{"formula": "Si vacancy near the Si3N4/Si(111) interface", "case": "3.7 Å into the Si from interface 1, at a site bonded to 4 Si", "xc": "hybrid DFT (HSE06)", "remark": "one site in one model; the defect moves or rebonds away from this site; this method missed its lab check", "isotropic hyperfine coupling constant A_iso of the 29Si nucleus with the most spin density, charge state -1 [MHz]": -441.4}
{"formula": "interstitial H near the interface of Si2N2O on Si(001)", "case": "8.4 Å into the Si from interface 1, bonded to 2 Si at charge +1, bonded to 1 Si at charge -1", "xc": "hybrid DFT (HSE06)", "remark": "one site in one model; this method missed its lab check", "isotropic hyperfine coupling constant A_iso of the 29Si nucleus with the most spin density, charge state 0 [MHz]": -117.5}
{"formula": "Ge vacancy near the SiO2/Si0.75Ge0.25(110) interface (Si0.75Ge0.25 strained to Si)", "case": "6.8 Å from interface 1 on the Si0.75Ge0.25 side, at a site with 1 Ge and 3 Si nearest neighbours", "xc": "hybrid DFT (HSE06)", "remark": "one site in one model; this method missed its lab check", "isotropic hyperfine coupling constant A_iso of the 29Si nucleus with the most spin density, charge state +1 [MHz]": -267.6}